| crystal | system | method | remark | C_Q (e²qQ/h) of ¹⁷O [MHz] | η (EFG) |
|---|---|---|---|---|---|
| amorphous In-Ga-Zn oxide (In:Ga:Zn = 2:1:1) | O atom (bonded to 2 In, 1 Ga and 1 Zn; 4.00 Å from the defect) at interstitial H (charge -1; as H on metal; nearest metals In at 1.7 Å, In at 2.1 Å, Zn at 2.5 Å, In at 3.2 Å and In at 3.4 Å) | DFT-r2SCAN | such values missed their lab check; a learned potential made the glass; usually not the lowest form at this charge; includes a lasting rearrangement of the glass | 2.02 | 0.64 |